DFT results

At the PBE0-D3(BJ) on r2SCAN+rVV10 geometries level, one Ar atom in amorphous-phase MgAl<sub>2</sub>O<sub>4</sub> (at one cell's bottleneck, in a ring of 4 Al, 1 Mg and 5 O atoms, centred 1.29 Å from the nearest atom of the undisturbed glass, closest contact Ar to Al 2.23 Å) (remark: not checked against measurements; a learned potential made the glass; bonds of the glass change; a lower path may be missing) shows an activation energy for permeation, from the gas phase to the top of the easiest path through the glass of 5.29 eV and a diffusion barrier (highest point on the lowest-barrier path through the glass, relative to the lowest-energy site) of 3.51 eV.
At the rev-vdW-DF2 on r2SCAN+rVV10 geometries level, one Kr atom in methyl-terminated OSG (SiCOH) with Me/Si = 1.0 (Si<sub>22</sub>C<sub>22</sub>O<sub>33</sub>H<sub>66</sub> cell) (single-cell bottleneck, center-to-nearest-atom distance 1.68 Å in the pristine glass, closest approach 2.71 Å between Kr and H) (remark: not checked against measurements; the glass is a bond-switching model; the gas only turns or shifts at the saddle; the top is approximate, as no saddle converged) shows an activation energy for permeation, from the gas phase to the top of the easiest path through the glass of 0.46 eV and a diffusion barrier (highest point on the lowest-barrier path through the glass, relative to the lowest-energy site) of 0.63 eV.
At the r2SCAN on r2SCAN+rVV10 geometries level, one NO molecule in amorphous SiO2 of low density (at one cell's bottleneck, centred 3.44 Å from the nearest atom of the undisturbed glass, closest contact O to O 3.07 Å) (remark: not checked against measurements; the glass is a bond-switching model; the search can miss sites where the gas takes an electron or reacts; what the saddle joins is unconfirmed; the top is approximate, as no saddle converged) shows an activation energy for permeation, from the gas phase to the top of the easiest path through the glass of -0.06 eV and a diffusion barrier (highest point on the lowest-barrier path through the glass, relative to the lowest-energy site) of 0.09 eV.
At the rev-vdW-DF2 on r2SCAN+rVV10 geometries level, one Kr atom in amorphous-phase Ta<sub>2</sub>O<sub>5</sub> (at one cell's bottleneck, in a ring of 6 Ta and 6 O atoms, centred 1.27 Å from the nearest atom of the undisturbed glass, closest contact Kr to O 2.65 Å) (remark: not checked against measurements; a learned potential made the glass; bonds of the glass change) shows an activation energy for permeation, from the gas phase to the top of the easiest path through the glass of 3.82 eV and a diffusion barrier (highest point on the lowest-barrier path through the glass, relative to the lowest-energy site) of 4.10 eV.
According to r2SCAN+rVV10, one He atom in amorphous MgSiO3 (at one cell's bottleneck, in a ring of 3 Mg, 1 Si and 4 O atoms, centred 2.02 Å from the nearest atom of the undisturbed glass, closest contact He to O 2.15 Å) (remark: not checked against measurements; a learned potential made the glass) has an activation energy for permeation, from the gas phase to the top of the easiest path through the glass of 0.77 eV, a diffusion barrier (highest point on the lowest-barrier path through the glass, relative to the lowest-energy site) of 0.76 eV and a zero-point energy correction to the permeation barrier of 0.07 eV.
At the r2SCAN on r2SCAN+rVV10 geometries level, one HF molecule in a-SiOₓ (x = 1.5, Si<sub>44</sub>O<sub>66</sub> model) (at one cell's bottleneck, in a ring of 14 Si and 12 O atoms, centred 3.04 Å from the nearest atom of the undisturbed glass, closest contact H to O 2.68 Å) (remark: not checked against measurements; the glass is a bond-switching model; a lower path may be missing) shows an activation energy for permeation, from the gas phase to the top of the easiest path through the glass of -0.18 eV and a diffusion barrier (highest point on the lowest-barrier path through the glass, relative to the lowest-energy site) of 0.25 eV.
According to r2SCAN on r2SCAN+rVV10 geometries, one H2 molecule in amorphous-phase SnO<sub>2</sub> (at one cell's bottleneck, in a ring of 4 Sn and 4 O atoms, centred 1.82 Å from the nearest atom of the undisturbed glass, closest contact H to O 1.87 Å) (remark: not checked against measurements; a learned potential made the glass; bonds of the glass change; for the intact gas, which may also react with the glass) has an activation energy for permeation, from the gas phase to the top of the easiest path through the glass of 2.08 eV and a diffusion barrier (highest point on the lowest-barrier path through the glass, relative to the lowest-energy site) of 1.70 eV.
At the r2SCAN on r2SCAN+rVV10 geometries level, one He atom in amorphous WO3 (at one cell's bottleneck, centred 3.44 Å from the nearest atom of the undisturbed glass, closest contact He to O 3.43 Å) (remark: not checked against measurements; a learned potential made the glass; its cells are open ones, with large voids; the top is approximate, as no saddle converged) shows an activation energy for permeation, from the gas phase to the top of the easiest path through the glass of 0.00 eV and a diffusion barrier (highest point on the lowest-barrier path through the glass, relative to the lowest-energy site) of 0.01 eV.
According to r2SCAN+rVV10, one triplet O2 molecule in amorphous-phase GeS<sub>2</sub> (remark: not checked against measurements; a learned potential made the glass; the search can miss sites where the gas takes an electron or reacts; in some cells one of the path's saddles is unconfirmed, so the barrier may be too low, or the top is approximate, as no saddle converged) has an overall permeation barrier along the optimal minimum-energy path (MEP) through the glass, referenced to the isolated gas species (5-cell median) of 0.29 eV, a median ZPE-corrected permeation barrier over 5 cells, from the free gas to the highest point of the easiest path through the amorphous network of 0.32 eV, an activation energy for diffusion, from the most stable site to the top of the easiest path through the glass (median of 5 cells) of 0.51 eV and an activation energy for diffusion with ZPE correction (peak of the most favourable route through the glass, measured from the lowest-energy site, median across 5 cells) of 0.52 eV.
At the rev-vdW-DF2 on r2SCAN+rVV10 geometries level, one N2 molecule in amorphous Sc2O3 (at one cell's bottleneck, in a ring of 5 Sc and 5 O atoms, centred 1.63 Å from the nearest atom of the undisturbed glass, closest contact N to O 2.22 Å) (remark: not checked against measurements; a learned potential made the glass; bonds of the glass change; for the intact gas, which may also react with the glass; a lower path may be missing) shows an activation energy for permeation, from the gas phase to the top of the easiest path through the glass of 4.62 eV and a diffusion barrier (highest point on the lowest-barrier path through the glass, relative to the lowest-energy site) of 2.72 eV.
At the rev-vdW-DF2 on r2SCAN+rVV10 geometries level, one He atom in amorphous-phase LaAlO<sub>3</sub> (at one cell's bottleneck, in a ring of 2 Al, 2 La and 4 O atoms, centred 1.83 Å from the nearest atom of the undisturbed glass, closest contact He to O 2.09 Å) (remark: not checked against measurements; a learned potential made the glass; the top is approximate, as no saddle converged) shows an activation energy for permeation, from the gas phase to the top of the easiest path through the glass of 1.47 eV and a diffusion barrier (highest point on the lowest-barrier path through the glass, relative to the lowest-energy site) of 1.28 eV.
At the PBE0-D3(BJ) on r2SCAN+rVV10 geometries level, one CO2 molecule in amorphous GeSe2 (at one cell's bottleneck, centred 2.42 Å from the nearest atom of the undisturbed glass, closest contact O to Se 2.83 Å) (remark: not checked against measurements; a learned potential made the glass) shows an activation energy for permeation, from the gas phase to the top of the easiest path through the glass of 0.70 eV and a diffusion barrier (highest point on the lowest-barrier path through the glass, relative to the lowest-energy site) of 0.98 eV.
At the PBE0-D3(BJ) on r2SCAN+rVV10 geometries level, one triplet O2 molecule in a-SiOₓ (x = 1.75, Si<sub>40</sub>O<sub>70</sub> model) (at one cell's bottleneck, in a ring of 7 Si and 6 O atoms, centred 2.34 Å from the nearest atom of the undisturbed glass, closest contact O to O 2.63 Å) (remark: not checked against measurements; the glass is a bond-switching model; the search can miss sites where the gas takes an electron or reacts) shows an activation energy for permeation, from the gas phase to the top of the easiest path through the glass of 0.40 eV and a diffusion barrier (highest point on the lowest-barrier path through the glass, relative to the lowest-energy site) of 0.60 eV.
At the PBE0-D3(BJ) on r2SCAN+rVV10 geometries level, one Ar atom in amorphous-phase Y<sub>2</sub>O<sub>3</sub> (remark: not checked against measurements; a learned potential made the glass; in some cells a lower path may be missing, or the gas only turns or shifts at the saddle, or the barrier is only a lower bound for its path, or one of the path's saddles is unconfirmed, so the barrier may be too low, or what the saddle joins is unconfirmed, or the top is approximate, as no saddle converged) shows an overall permeation barrier along the optimal minimum-energy path (MEP) through the glass, referenced to the isolated gas species (5-cell median) of 3.80 eV and an activation energy for diffusion, from the most stable site to the top of the easiest path through the glass (median of 5 cells) of 2.86 eV.
According to r2SCAN on r2SCAN+rVV10 geometries, one triplet O2 molecule in BSG (Si<sub>30</sub>B<sub>8</sub>O<sub>72</sub>, B:Si = 4:15) (remark: not checked against measurements; the glass is a bond-switching model; the search can miss sites where the gas takes an electron or reacts) has an overall permeation barrier along the optimal minimum-energy path (MEP) through the glass, referenced to the isolated gas species (5-cell median) of 0.73 eV and an activation energy for diffusion, from the most stable site to the top of the easiest path through the glass (median of 5 cells) of 0.84 eV.
According to rev-vdW-DF2 on r2SCAN+rVV10 geometries, one Ne atom in amorphous-phase TiSi<sub>2</sub>O<sub>6</sub> (at one cell's bottleneck, in a ring of 1 Ti, 7 Si and 8 O atoms, centred 1.75 Å from the nearest atom of the undisturbed glass, closest contact Ne to O 2.46 Å) (remark: not checked against measurements; a learned potential made the glass) has an activation energy for permeation, from the gas phase to the top of the easiest path through the glass of 0.53 eV and a diffusion barrier (highest point on the lowest-barrier path through the glass, relative to the lowest-energy site) of 0.63 eV.
At the PBE0-D3(BJ) on r2SCAN+rVV10 geometries level, one CO molecule in amorphous-phase As<sub>2</sub>Se<sub>3</sub> (single-cell bottleneck, center-to-nearest-atom distance 2.27 Å in the pristine glass, closest approach 2.84 Å between C and As) (remark: not checked against measurements; a learned potential made the glass; one of the path's saddles is unconfirmed, so the barrier may be too low; a lower path may be missing) shows an activation energy for permeation, from the gas phase to the top of the easiest path through the glass of 0.63 eV and a diffusion barrier (highest point on the lowest-barrier path through the glass, relative to the lowest-energy site) of 0.91 eV.
According to PBE0-D3(BJ) on r2SCAN+rVV10 geometries, one Ne atom in amorphous La2Si2O7 (at one cell's bottleneck, in a ring of 3 La, 2 Si and 5 O atoms, centred 1.39 Å from the nearest atom of the undisturbed glass, closest contact Ne to O 2.40 Å) (remark: not checked against measurements; a learned potential made the glass; bonds of the glass change; the energy may include a settling of the glass; the top is approximate, as no saddle converged) has an activation energy for permeation, from the gas phase to the top of the easiest path through the glass of 1.65 eV and a diffusion barrier (highest point on the lowest-barrier path through the glass, relative to the lowest-energy site) of 1.49 eV.
According to PBE0-D3(BJ) on r2SCAN+rVV10 geometries, one N2 molecule in amorphous-phase GeO<sub>2</sub> (at one cell's bottleneck, in a ring of 7 Ge and 7 O atoms, centred 2.2 Å from the nearest atom of the undisturbed glass, closest contact N to O 2.55 Å) (remark: not checked against measurements; a learned potential made the glass) has an activation energy for permeation, from the gas phase to the top of the easiest path through the glass of 0.72 eV and a diffusion barrier (highest point on the lowest-barrier path through the glass, relative to the lowest-energy site) of 0.93 eV.
According to rev-vdW-DF2 on r2SCAN+rVV10 geometries, one triplet O2 molecule in amorphous-phase Al<sub>2</sub>O<sub>3</sub> (single-cell bottleneck, center-to-nearest-atom distance 1.63 Å in the pristine glass, closest approach 1.92 Å between O and Al) (remark: not checked against measurements; a learned potential made the glass; bonds of the glass change; the search can miss sites where the gas takes an electron or reacts; for the intact gas, which may also react with the glass; the gas reacts beyond the saddle; the gas is partly an ion, which semilocal DFT favours; some of the gas's spin passes to the glass; a lower path may be missing) has an activation energy for permeation, from the gas phase to the top of the easiest path through the glass of 4.49 eV and a diffusion barrier (highest point on the lowest-barrier path through the glass, relative to the lowest-energy site) of 3.84 eV.
At the r2SCAN+rVV10 level, one triplet O2 molecule in Si<sub>40</sub>O<sub>40</sub>N<sub>18</sub>C<sub>10</sub>H<sub>14</sub> model of amorphous SiOCN with 11 at.% hydrogen (at one cell's bottleneck, in a ring of 12 Si, 5 C, 4 N and 3 O atoms, centred 1.34 Å from the nearest atom of the undisturbed glass, closest contact O to H 2.14 Å) (remark: not checked against measurements; the glass is a bond-switching model; the search can miss sites where the gas takes an electron or reacts; the barrier is only a lower bound for its path) shows an activation energy for permeation, from the gas phase to the top of the easiest path through the glass of 0.46 eV, a diffusion barrier (highest point on the lowest-barrier path through the glass, relative to the lowest-energy site) of 0.79 eV and a zero-point energy correction to the permeation barrier of 0.04 eV.
At the r2SCAN+rVV10 level, one N2 molecule in amorphous-phase Zr<sub>2</sub>Al<sub>2</sub>O<sub>7</sub> (at one cell's bottleneck, in a ring of 3 Al, 2 Zr and 5 O atoms, centred 0.52 Å from the nearest atom of the undisturbed glass, closest contact N to O 2.16 Å) (remark: not checked against measurements; a learned potential made the glass; bonds of the glass change; for the intact gas, which may also react with the glass) shows an activation energy for permeation, from the gas phase to the top of the easiest path through the glass of 4.21 eV, a diffusion barrier (highest point on the lowest-barrier path through the glass, relative to the lowest-energy site) of 3.33 eV and a zero-point energy correction to the permeation barrier of 0.07 eV.
At the r2SCAN+rVV10 level, one N2 molecule in amorphous-phase Na<sub>2</sub>Si<sub>2</sub>O<sub>5</sub> (at one cell's bottleneck, in a ring of 3 Na, 3 Si and 6 O atoms, centred 1.04 Å from the nearest atom of the undisturbed glass, closest contact N to Na 2.43 Å) (remark: not checked against measurements; a learned potential made the glass; bonds of the glass change; a lower path may be missing) shows an activation energy for permeation, from the gas phase to the top of the easiest path through the glass of 1.39 eV, a diffusion barrier (highest point on the lowest-barrier path through the glass, relative to the lowest-energy site) of 1.58 eV and a zero-point energy correction to the permeation barrier of 0.06 eV.
At the rev-vdW-DF2 on r2SCAN+rVV10 geometries level, one H2 molecule in amorphous-phase In<sub>2</sub>O<sub>3</sub> (remark: not checked against measurements; a learned potential made the glass; for the intact gas, which may also react with the glass; in some cells a lower path may be missing, or the barrier is only a lower bound for its path) shows an overall permeation barrier along the optimal minimum-energy path (MEP) through the glass, referenced to the isolated gas species (5-cell median) of 2.07 eV and an activation energy for diffusion, from the most stable site to the top of the easiest path through the glass (median of 5 cells) of 1.82 eV.
According to r2SCAN on r2SCAN+rVV10 geometries, one Kr atom in amorphous-phase Ga<sub>2</sub>O<sub>3</sub> (at one cell's bottleneck, in a ring of 6 Ga and 6 O atoms, centred 1.69 Å from the nearest atom of the undisturbed glass, closest contact Kr to O 2.55 Å) (remark: not checked against measurements; a learned potential made the glass; bonds of the glass change) has an activation energy for permeation, from the gas phase to the top of the easiest path through the glass of 4.97 eV and a diffusion barrier (highest point on the lowest-barrier path through the glass, relative to the lowest-energy site) of 3.44 eV.
At the PBE0-D3(BJ) on r2SCAN+rVV10 geometries level, one H2O molecule in amorphous Nb2O5 (at one cell's bottleneck, in a ring of 8 Nb and 8 O atoms, centred 2.13 Å from the nearest atom of the undisturbed glass, closest contact H to O 1.68 Å) (remark: not checked against measurements; a learned potential made the glass; for the intact gas, which may also react with the glass; the energy may include a settling of the glass; a lower path may be missing) shows an activation energy for permeation, from the gas phase to the top of the easiest path through the glass of 0.20 eV and a diffusion barrier (highest point on the lowest-barrier path through the glass, relative to the lowest-energy site) of 1.63 eV.
At the r2SCAN+rVV10 level, one N2 molecule in amorphous-phase HfAl<sub>2</sub>O<sub>5</sub> (remark: not checked against measurements; a learned potential made the glass; for the intact gas, which may also react with the glass; in some cells the gas is partly an ion, which semilocal DFT favours, or one of the path's saddles is unconfirmed, so the barrier may be too low, or a lower path may be missing, or the gas reacts beyond the saddle) shows an overall permeation barrier along the optimal minimum-energy path (MEP) through the glass, referenced to the isolated gas species (5-cell median) of 4.63 eV and a median ZPE-corrected permeation barrier over 5 cells, from the free gas to the highest point of the easiest path through the amorphous network of 4.71 eV.
At the r2SCAN on r2SCAN+rVV10 geometries level, one He atom in hydrogenated silicon-rich silicon nitride (SRN, a-SiN:H, H atomic fraction 13%) represented by Si<sub>52</sub>N<sub>56</sub>H<sub>16</sub> (at one cell's bottleneck, in a ring of 9 Si and 5 N atoms, centred 1.33 Å from the nearest atom of the undisturbed glass, closest contact He to H 1.87 Å) (remark: not checked against measurements; the glass is a bond-switching model) shows an activation energy for permeation, from the gas phase to the top of the easiest path through the glass of 1.03 eV and a diffusion barrier (highest point on the lowest-barrier path through the glass, relative to the lowest-energy site) of 1.00 eV.
According to rev-vdW-DF2 on r2SCAN+rVV10 geometries, one Cl2 molecule in amorphous SiO<sub>2</sub> network averaging 1/6 OH group per Si atom (model stoichiometry Si<sub>36</sub>O<sub>75</sub>H<sub>6</sub>) (at one cell's bottleneck, in a ring of 11 Si and 11 O atoms, centred 2.07 Å from the nearest atom of the undisturbed glass, closest contact Cl to O 2.68 Å) (remark: not checked against measurements; the glass is a bond-switching model; counted from a lower form of the glass; a lower path may be missing) has an activation energy for permeation, from the gas phase to the top of the easiest path through the glass of 2.16 eV and a diffusion barrier (highest point on the lowest-barrier path through the glass, relative to the lowest-energy site) of 2.40 eV.
At the r2SCAN on r2SCAN+rVV10 geometries level, one N2 molecule in amorphous-phase TiO<sub>2</sub> (at one cell's bottleneck, in a ring of 5 Ti and 5 O atoms, centred 1.59 Å from the nearest atom of the undisturbed glass, closest contact N to O 2.25 Å) (remark: not checked against measurements; a learned potential made the glass; bonds of the glass change) shows an activation energy for permeation, from the gas phase to the top of the easiest path through the glass of 3.57 eV and a diffusion barrier (highest point on the lowest-barrier path through the glass, relative to the lowest-energy site) of 2.89 eV.
At the r2SCAN+rVV10 level, one Ar atom in amorphous-phase Y<sub>2</sub>Si<sub>2</sub>O<sub>7</sub> (at one cell's bottleneck, in a ring of 4 Y, 2 Si and 6 O atoms, centred 1.83 Å from the nearest atom of the undisturbed glass, closest contact Ar to O 2.56 Å) (remark: not checked against measurements; a learned potential made the glass; bonds of the glass change; one of the path's saddles is unconfirmed, so the barrier may be too low) shows an activation energy for permeation, from the gas phase to the top of the easiest path through the glass of 3.75 eV, a diffusion barrier (highest point on the lowest-barrier path through the glass, relative to the lowest-energy site) of 3.17 eV and a zero-point energy correction to the permeation barrier of 0.03 eV.
According to r2SCAN+rVV10, one Kr atom in P2O5-SiO2 glass with an atomic ratio Si:P of 8:1 (model composition Si<sub>32</sub>P<sub>4</sub>O<sub>74</sub>) (at one cell's bottleneck, in a ring of 9 Si, 1 P and 10 O atoms, centred 1.37 Å from the nearest atom of the undisturbed glass, closest contact Kr to O 2.73 Å) (remark: not checked against measurements; the glass is a bond-switching model) has an activation energy for permeation, from the gas phase to the top of the easiest path through the glass of 1.50 eV, a diffusion barrier (highest point on the lowest-barrier path through the glass, relative to the lowest-energy site) of 1.82 eV and a zero-point energy correction to the permeation barrier of 0.02 eV.